First-principles data

compound  theory  remark  result
a-Si-B-Al-Na-O (cation ratio Si:B:Al:Na = 64:24:7:5)  r²SCAN+rVV10  a learned potential made the glass  density 2.160 g/cm^3; elastic modulus 45.5 GPa; average cation coordination number 3.80; average bond length 1.644 Å; energy of formation -2.85 eV atom⁻¹
amorphous Ni-La-W alloy (18 at.% La and 10 at.% W, balance Ni)  r²SCAN  a learned potential made the glass  density 9.297 g/cm^3; ⟨CN⟩ 11.2; average bond length 2.717 Å; energy of formation -0.0442 eV atom⁻¹
a-Si-La-P-O (cation ratio Si:La:P = 50:39:11)  r²SCAN+rVV10  a learned potential made the glass  density 4.171 g/cm^3; elastic modulus 72.8 GPa; average cation coordination number 5.34; average bond length 2.107 Å; energy of formation -3.27 eV atom⁻¹
amorphous Mo45B40Ti10W5  r²SCAN  a learned potential made the glass  density 8.487 g/cm^3; ⟨CN⟩ 11.3; average bond length 2.574 Å; energy of formation -0.167 eV atom⁻¹
amorphous Si69La21Al10 oxide  r²SCAN+rVV10  a learned potential made the glass  density 3.390 g/cm^3; elastic modulus 72.4 GPa; average cation coordination number 4.60; average bond length 1.916 Å; energy of formation -3.18 eV atom⁻¹
amorphous Ge40Se32S28  r²SCAN+rVV10  a learned potential made the glass  density 3.879 g/cm^3; elastic modulus 23.4 GPa; ⟨CN⟩ 2.77; average bond length 2.347 Å; energy of formation -0.206 eV atom⁻¹
amorphous Ni-Au-P alloy (31 at.% Au and 25 at.% P, balance Ni)  r²SCAN  a learned potential made the glass  density 11.26 g/cm^3; ⟨CN⟩ 10.5; average bond length 2.595 Å; energy of formation -0.201 eV atom⁻¹
a-Hf-La-Al-O (cation ratio Hf:La:Al = 43:39:18)  r²SCAN+rVV10  a learned potential made the glass  density 7.127 g/cm^3; elastic modulus 116 GPa; average cation coordination number 6.21; average bond length 2.250 Å; energy of formation -3.68 eV atom⁻¹
a-Sb-Te (47 at.% Te, balance Sb)  r²SCAN+rVV10  a learned potential made the glass  density 5.942 g/cm^3; elastic modulus 23.0 GPa; ⟨CN⟩ 2.76; average bond length 2.905 Å; energy of formation 0.0353 eV atom⁻¹
a-Si-K-Na-P-O (cation ratio Si:K:Na:P = 50:25:15:10)  r²SCAN+rVV10  a learned potential made the glass  density 2.334 g/cm^3; elastic modulus 34.5 GPa; average cation coordination number 4.84; average bond length 2.159 Å; energy of formation -2.72 eV atom⁻¹
a-Si-Ge-Al-Zr-O (cation ratio Si:Ge:Al:Zr = 57:19:12:12)  r²SCAN+rVV10  a learned potential made the glass  density 2.878 g/cm^3; elastic modulus 62.7 GPa; average cation coordination number 4.20; average bond length 1.723 Å; energy of formation -2.81 eV atom⁻¹
a-Se-Si-In (22 at.% Si and 20 at.% In, balance Se)  r²SCAN+rVV10  a learned potential made the glass  density 4.272 g/cm^3; elastic modulus 19.3 GPa; ⟨CN⟩ 2.70; average bond length 2.454 Å; energy of formation -0.442 eV atom⁻¹
a-(Si0.79Zr0.21)O2  r²SCAN+rVV10  a learned potential made the glass  density 2.739 g/cm^3; elastic modulus 69.1 GPa; average cation coordination number 4.29; average bond length 1.730 Å; energy of formation -3.09 eV atom⁻¹
amorphous Zr-B-W alloy (28 at.% B and 22 at.% W, balance Zr)  r²SCAN  a learned potential made the glass  density 8.785 g/cm^3; ⟨CN⟩ 11.5; average bond length 2.868 Å; energy of formation -0.104 eV atom⁻¹
a-Te-In-Ge-As (20 at.% In, 15 at.% Ge and 12 at.% As, balance Te)  r²SCAN+rVV10  a learned potential made the glass  density 5.538 g/cm^3; elastic modulus 25.2 GPa; ⟨CN⟩ 3.04; average bond length 2.756 Å; energy of formation -0.113 eV atom⁻¹
a-Si-Al-La-O (cation ratio Si:Al:La = 54:24:22)  a learned potential  -  density 3.335 g/cm^3; number of atoms per unit volume 69.11 atoms/nm³; average cation coordination number 4.695
amorphous W-Ir-Pt alloy (36 at.% Ir and 10 at.% Pt, balance W)  r²SCAN  a learned potential made the glass  density 19.81 g/cm^3; ⟨CN⟩ 12.0; average bond length 2.797 Å; energy of formation 0.0703 eV atom⁻¹
amorphous Ge13Te87  r²SCAN+rVV10  a learned potential made the glass  density 5.572 g/cm^3; elastic modulus 19.8 GPa; ⟨CN⟩ 2.43; average bond length 2.757 Å; energy of formation 0.0960 eV atom⁻¹
amorphous Co-Ta alloy (14 at.% Ta, balance Co)  r²SCAN  a learned potential made the glass  density 10.67 g/cm^3; ⟨CN⟩ 12.5; average bond length 2.565 Å; energy of formation 0.0691 eV atom⁻¹
a-Zr-La-Hf-O (cation ratio Zr:La:Hf = 50:27:23)  r²SCAN+rVV10  a learned potential made the glass  density 6.627 g/cm^3; elastic modulus 125 GPa; average cation coordination number 6.70; average bond length 2.241 Å; energy of formation -3.73 eV atom⁻¹
amorphous Sb22Ge15S50Te13  r²SCAN+rVV10  a learned potential made the glass  density 3.974 g/cm^3; elastic modulus 18.0 GPa; ⟨CN⟩ 2.57; average bond length 2.456 Å; energy of formation -0.195 eV atom⁻¹
a-Ge-Se-As-Sb (30 at.% Se, 20 at.% As and 6 at.% Sb, balance Ge)  r²SCAN+rVV10  a learned potential made the glass  density 4.983 g/cm^3; elastic modulus 39.6 GPa; ⟨CN⟩ 3.15; average bond length 2.494 Å; energy of formation -0.0160 eV atom⁻¹
amorphous Ni-B-W alloy (33 at.% B and 17 at.% W, balance Ni)  r²SCAN  a learned potential made the glass  density 10.77 g/cm^3; ⟨CN⟩ 11.6; average bond length 2.394 Å; energy of formation -0.0821 eV atom⁻¹
a-Se-Sb-Te (27 at.% Sb and 23 at.% Te, balance Se)  r²SCAN+rVV10  a learned potential made the glass  density 5.324 g/cm^3; elastic modulus 19.6 GPa; average bond length 2.681 Å; energy of formation -0.0860 eV atom⁻¹